Calculated properties

harmonic phonons in HSE06 (as a correction to r2SCAN's) predicts that orthorhombic Cd3SrO4 (space group Cmmm) has an average phonon frequency (HSE06) of 224 1/cm, a ZPE (HSE06) of 41.7 meV/atom, a lowest phonon frequency at cell-doubling wavevectors (HSE06, negative if imaginary) of 67 1/cm, a phonon ω_max (HSE06) of 494 1/cm, a HSE06 rms displacement of Sr along one axis at 0 K of 0.0372 Å and an average force constant of strontium (HSE06) of 161 N/m.